Simulation summary

r²SCAN run on LaMgNi8B2 in P6/mmm finished: computed energy gap = 0.0 eV
r2SCAN+rVV10 run on CsAgLaCl5 in Ima2 finished: formation energy per atom = -2.2 eV/atom
r²SCAN run on ZnMn2O3 in I-4m2 finished: mass density = 4.96 g/cm^3, energy relative to competing phases = 2 meV/atom, E_coh = 4.55 eV/atom
HSE06+D3 run on CuPt3O6 in Cmmm finished: volume per atom = 11 Å3/atom
r2SCAN+rVV10 run on Ruddlesden–Popper Cs2PbI2Cl2 finished: volume per atom = 43 Å3/atom
r2SCAN+D3 run on LuAl3C3 in P6_3/mmc finished: mass density = 5.79 g/cm^3, energy relative to competing phases = -154 meV/atom
r²SCAN run on HfCuGe in P6_3/mmc, nonmagnetic calculation finished: volume per atom = 16 Å3/atom
PBE run on CsZr2Cl9 in P-6m2 finished: formation energy per atom = -1.9 eV/atom
r²SCAN run on CsNaCu6S4 in Cm finished: total magnetic moment per atom = 0.0 μB per atom
r2SCAN+rVV10 run on CdI2-type manganese(II) iodide finished: largest atomic magnetic moment = 4.54 μ_B, μ_0M_s = 0.00 T, FM stabilisation energy against the most favourable competing order = -4 meV per magnetic atom; vs measured: ordered moment 4.6 μB (trigonal, for Mn, 1.3 K)
r²SCAN run on VAu3 in Pm-3m finished: shear modulus G = 24 GPa, elastic modulus (E) = 67 GPa
r²SCAN run on BaAg(CN)3 in P4/nmm finished: volume per atom = 19 Å3/atom